Computed values

tetragonal YPt₂Ga₂ in I4/mmm by PET-OMAD-S (machine-learned potential) => volume 17.6 A^3/atom
AlB5N6 in R32, +1.6% uniaxial strain along [11-20] by PBE+D3(BJ) => volume 9.6 A^3/atom